Simulation summary

N on O's site in amorphous InGaZnO4 (cooled at 270 K/ps), at an O site originally bonded to Ga at 1.84 Å, Zn at 2.05 Å, In at 2.14 Å, Zn at 2.18 Å | r2SCAN meta-GGA (remark: a learned potential made the glass; not checked against measurements, and a related check on crystals missed; a single hole may be bound too weakly; one site in one model; the holes would rather be in the valence band) | transition level below conduction band (+1/0) 1.38 eV | transition level above valence band (+1/0) -0.15 eV